[DFT (LDA)] nitrogen-deficient layered hexagonal Al₀.₇₅Sc₀.₂₅N (no buckling allowed) with Ca at a cation fraction of 6.25% compensated by vacancies at 2.08% of the nitrogen positions, stress-free, one quasi-random Al33Sc12Ca3N47 cell (remark: not checked against measurements): E − Ewz = 44.3 meV per formula unit
[r²SCAN+rVV10] In-substituted Ga₀.₇₅Sc₀.₂₅N in the rocksalt structure (In cation-site fraction 8.33%), stress-free, one quasi-random Ga32Sc12In4N48 cell (remark: this method missed its lab check): E − Ewz = 452.1 meV per formula unit